Simulation summary

An In atom (bonded to 5 O at 2.11 to 2.29 Å) in amorphous InGaZnO4 with a low mass density of 5.24 g cm⁻³ (pristine structure from quench run 1) was studied in r2SCAN with semicore states (remark: such values missed their lab check, which had only other elements; a learned potential made the glass), where its C_Q (e²qQ/h) of ¹¹⁵In equals 401 MHz. Within LAK on r2SCAN geometries, an In atom (bonded to 6 O; 3.49 Å from the defect) at an O vacancy (charge +2; the missing O was bonded to 2 In and 2 Ga; nearest metals In at 2.2 Å, Ga at 2.2 Å, Ga at 2.3 Å, In at 2.4 Å and In at 3.0 Å) in amorphous phase of In-Ga-Zn-O with 3:2:1 cation stoichiometry (remark: such values missed their lab check, which had only other elements; a learned potential made the glass; includes a lasting rearrangement of the glass) is found to have a C_Q (e²qQ/h) of ¹¹⁵In of -178 MHz. Within HSE06 on r2SCAN geometries, an In atom (with a share of the trapped electrons; neighbours O at 2.12, 2.23, 2.25, 2.25 and 2.29 Å; nearest metal Zn at 3.07 Å; 2.61 Å from the defect) at interstitial H (charge -1; as a hydroxyl; nearest metals In at 2.5 Å, In at 2.6 Å, In at 2.6 Å, In at 2.7 Å and Zn at 3.4 Å) in amorphous phase of In-Ga-Zn-O with 5:1:3 cation stoichiometry (remark: such values missed their lab check, which had only other elements; a learned potential made the glass; it may ionize in a larger cell; metals trap two of the electrons, and in HSE06 such forms are almost never as stable as charge +1; includes a lasting rearrangement of the glass; the sign means little, as η is near 1) is found to have a C_Q (e²qQ/h) of ¹¹⁵In of 132 MHz and a quadrupole asymmetry parameter η of 0.89. Within LAK on r2SCAN geometries, an In atom (bonded to 6 O; 3.95 Å from the defect) at interstitial H (charge -1; as H on metal; nearest metals In at 1.9 Å, Zn at 2.0 Å, In at 2.0 Å, Ga at 3.2 Å and In at 3.5 Å) in amorphous phase of In-Ga-Zn-O with 4:1:1 cation stoichiometry (remark: such values missed their lab check, which had only other elements; a learned potential made the glass; usually not the lowest form at this charge) is found to have a C_Q (e²qQ/h) of ¹¹⁵In of 172 MHz. An In atom (bonded to 5 O at 2.05 to 2.20 Å) in amorphous phase of In-Ga-Zn-O with 2:1:1 cation stoichiometry (pristine structure from quench run 1) was studied in HSE06 on r2SCAN geometries (remark: such values missed their lab check, which had only other elements; a learned potential made the glass), where its C_Q (e²qQ/h) of ¹¹⁵In equals 239 MHz. Within LAK on r2SCAN geometries, an In atom (with a share of the trapped electrons; neighbours O at 2.13, 2.18, 2.22 and 2.25 Å; nearest metal Ga at 2.86 Å; 1.76 Å from the defect) at an O vacancy (charge 0; the missing O was bonded to 1 In, 1 Ga and 1 Zn; nearest metals Ga at 1.4 Å, In at 1.8 Å, Zn at 2.4 Å, Zn at 3.2 Å and Zn at 3.3 Å) in amorphous phase of In-Ga-Zn-O with 1:1:2 cation stoichiometry (remark: such values missed their lab check, which had only other elements; a learned potential made the glass) is found to have a C_Q (e²qQ/h) of ¹¹⁵In of 333 MHz and a quadrupole asymmetry parameter η of 0.18. Within LAK on r2SCAN geometries, an In atom (bonded to 6 O; 2.69 Å from the defect) at interstitial H (charge -1; as H on metal; nearest metals Ga at 1.8 Å, In at 1.9 Å, In at 2.7 Å, Ga at 2.9 Å and Ga at 3.4 Å) in amorphous indium-gallium oxide (1:2 In:Ga) (remark: such values missed their lab check, which had only other elements; a learned potential made the glass; usually not the lowest form at this charge) is found to have a C_Q (e²qQ/h) of ¹¹⁵In of 184 MHz. An In atom (bonded to 5 O and 1 H; to 6 O without the defect; 2.31 Å from the defect) at an O vacancy holding two H (charge +2; as one H on metal and a hydroxyl; the missing O was bonded to 4 In; nearest metals In at 2.1 Å, In at 2.2 Å, In at 2.3 Å, In at 2.3 Å and In at 3.4 Å) in amorphous In-Ga-Zn oxide (In:Ga:Zn = 10:1:1) was studied in LAK on r2SCAN geometries (remark: such values missed their lab check, which had only other elements; a learned potential made the glass), where its C_Q (e²qQ/h) of ¹¹⁵In equals 147 MHz.